Simulation summary

Crystal, Space group, Case, Method, Result
orthorhombic Au₅Ag₃In₆Sn₂, Pmm2, "neutral tin-on-indium antisite (Sn_{In}) (site 1 of 4), supercell size: 32 atoms", r²SCAN, average outward breathing displacement of the defect's nearest neighbours 0.067 Å; maximum host-atom displacement Δr_max 0.311 Å
monoclinic LaTlInBiSe₄, P2/m, -, PET-OMat-S (machine-learned potential), vt (polycrystal) 1.608 km s⁻¹; Debye temperature from elastic wave velocities 168.9 K
Hf5Sn3, P63/mcm, "Sc substituting for Hf (8-fold site), 1 in 20", HSE, D(E) averaged from about 0.4 eV below to about 0.4 eV above EF 0.436 states/eV per atom
ScHf2Pt9, P4/mmm, "neutral O interstitial, 24-atom cell", r²SCAN, D(E) averaged from about 0.4 eV below to about 0.4 eV above EF 0.418 states/eV per atom